First-principles data

| Compound | Space group | Case | Method | Result |
|---|---|---|---|---|
| Ag5Cu2Au | Pmm2, no. 25 | - | MACE-MPA-0 (machine-learned potential) | transverse speed of sound in a polycrystal 1.615 km/s; elastic Debye temperature 212.6 K |
| O1-nickel dioxide | - | Au_Ni center, 1 of 9 replaced | DFT (PBEsol) | calculated widest gap near the Fermi level 0.739 eV; calculated gap between filled and empty levels 0.000 eV |